Calculated properties

- Si_Ti in a stack of (001)-oriented m-HfO$_{2}$ between (001)-oriented Ti$_{3}$AlC electrodes, in the electrode's outer plane at interface 1, at a site bonded to 4 Al + 1 C + 1 O, 7.5×10¹³ per cm²: r²SCAN (remark: one site in one model; includes another atom's leaving its site) length of the Si atom's shortest bond, to C 1.99 Å, Bader charge of the Si atom -0.55 e